| Crystal | Symmetry | System | Method | Remark | Result |
|---|---|---|---|---|---|
| Zr8AgAuIn2 | C2/m | (001)-plane biaxial strain: +2% | DFT (PBEsol) | doubtful | strain energy 6.744 meV atom⁻¹ |
| Ag2CaO4 | I41/a | - | DFT (PBEsol) | - | ΔH_f -1.05 eV per atom |
| Cu7Ge | Fm-3m | - | GFN1-xTB (tight binding) | - | isotropic aggregate V_P 3.562 km s⁻¹; S-wave velocity of the polycrystalline material 1.407 km s⁻¹; Debye temperature from elastic constants 195.7 K |
| CaYRh2 | Fm-3m | at the lattice parameters of CaYPt2 | DFT (PBEsol) | - | electron-phonon coupling strength λ 0.109; electron mean free path at 300 K 31.73 nm |